Computed values

When NiVF6 (space group R-3, rhombohedral) is calculated with r2SCAN+rVV10 (remark: not the ground state; doubtful: the run may have ended in a false, metastable or unconverged electronic or spin state), the formation energy per atom is -2.8 eV atom⁻¹.

When MgHg4S3Te2 (space group R3m, rhombohedral) is calculated with DFT-LDA, the mean atomic volume is 28 Å³ per atom.

When AsOF (space group Pna2_1, orthorhombic) (+2% uniaxial strain along [001]) is calculated with r2SCAN50, the computed direct band gap is 8.522 eV.

When Na2Tl2Se5S (space group Cm, monoclinic) is calculated with r2SCAN meta-GGA (remark: doubtful: it relaxed to a cell whose proportions differ from the given one's by over 8%), the bulk modulus is 19 GPa.

We ran DFT (PBEsol) on Ti2V3CN4 (space group P-6m2, hexagonal) (on the lattice of Ti2Nb3CN4) and found that its magnetic moment is 0.1 Bohr magnetons per atom.

When CrCo3 (space group Pm-3m, cubic) is calculated with HSE06 hybrid DFT (remark: doubtful: it includes the strain energy of another functional's geometry), the formation energy per atom is 1.0 eV atom⁻¹.

When Ba5Ga (space group P4/mmm, tetragonal) is calculated with HSE06 hybrid DFT, the near-Fermi-level density of states (DOS, window half-width ≈ 0.2 eV) is 1.201 states/eV per atom.

When Zn2SeTe (space group R3m, rhombohedral) is calculated with r2SCAN meta-GGA, the mean atomic volume is 26 Å³ per atom.

When Ga2AlNP2 (space group Imm2, orthorhombic) (at 4 GPa) is calculated with LDA (VWN), the computed VBM–CBM gap is 0.4 eV.

We ran HSE06 hybrid DFT on iridium dinitride (space group P2_1/c, monoclinic) (-1.2% uniaxial strain along [010]) and found that its mean atomic volume is 9 Å³ per atom.

When Rh2PtAl (space group P4/mmm, tetragonal) is calculated with DFT (PBEsol), the orientationally averaged ρλ figure of merit is 7.366 10⁻¹⁶ Ω m², the bulk resistivity × MFP, basal plane is 7.372 10⁻¹⁶ Ω m², the out-of-plane (c-axis) ρλ product is 7.355 10⁻¹⁶ Ω m², the Poisson's ratio (Hill) is 0.314, the longitudinal wave speed c_L in a polycrystal is 5.503 km/s and the transverse acoustic velocity v_T in polycrystalline form is 2.865 km/s.

We ran DFT-LDA on Al2P (space group P-3m1, trigonal) (remark: without LO-TO splitting) and found that its maximum zone-center phonon frequency (no LO-TO splitting) is 363 cm^-1.

We ran DFT (PBEsol) on MgZrRhIn (space group F-43m) and found that its mean atomic volume is 18 Å³ per atom.

When PdNi2Ga (space group P4/mmm, tetragonal) (+1.6% biaxial strain in the (110) plane, other dimensions held) is calculated with DFT (PBEsol), the near-Fermi-level density of states (DOS, window half-width ≈ 0.2 eV) is 0.925 states/eV per atom, the mean Fermi speed is 2.488 10⁵ m/s, the spin polarisation near the Fermi level is -46.82 %, the highest spin moment of any atom is 0.359 μB, the energy difference ΔE with respect to the unstrained lattice is 8.407 meV atom⁻¹ and the mean biaxial stress (tension positive) is 6.633 GPa.

When Zr3PdCu2Al3 (space group P-62m) is calculated with r2SCAN meta-GGA, the mass density is 6.421 g/cc, the ⟨d_NN⟩ is 2.614 angstrom, the unit-cell parameter a is 6.586 angstrom, the length of lattice vector c is 4.049 angstrom and the average distance from the Pd site to its 9 nearest neighbors is 2.665 angstrom.

We ran HSEsol+SOC on Cs2Li4AsSb (space group Pmm2, orthorhombic) and found that its computed direct band gap is 1.244 eV, its G_Hill is 11.49 GPa, its Young's modulus (Voigt–Reuss–Hill average) is 28.68 GPa, its Poisson's ratio (Hill) is 0.248, its longitudinal wave speed c_L in a polycrystal is 3.088 km/s and its transverse acoustic velocity v_T in polycrystalline form is 1.789 km/s.

We ran DFT-LDA on Y2SbO2 (space group I4/mmm, tetragonal) (remark: without LO-TO splitting) and found that its maximum zone-center phonon frequency (no LO-TO splitting) is 570 cm^-1.

We ran DFT-LDA on In2Al5As4Sb3 (space group R3m, rhombohedral) and found that its formation energy per atom is -0.3 eV atom⁻¹.

We ran r2SCAN meta-GGA on BaLaHf2O6 (space group P4/mmm, tetragonal) and found that its near-Fermi-level density of states (DOS, window half-width ≈ 0.2 eV) is 0.427 states/eV per atom.

We ran r2SCAN meta-GGA on KCa2InI6 (space group R3, rhombohedral) and found that its formation energy per atom is -1.7 eV atom⁻¹.

When KLiHgF6 (space group P312, trigonal) is calculated with HSEsol, the computed VBM–CBM gap is 0.0 eV.

When Ti2AlC MAX phase (space group P6_3/mmc, hexagonal) is calculated with HSE06 hybrid DFT, the formation energy per atom is -0.9 eV atom⁻¹.

When Sr4AsP11 (space group P1, triclinic) (on the lattice of Ba4AsP11) is calculated with DFT (PBEsol) (remark: without LO-TO splitting), the maximum zone-center phonon frequency (no LO-TO splitting) is 450 cm^-1.

When KC2O2 (space group C2/m) is calculated with TASK, the computed VBM–CBM gap is 3.4 eV.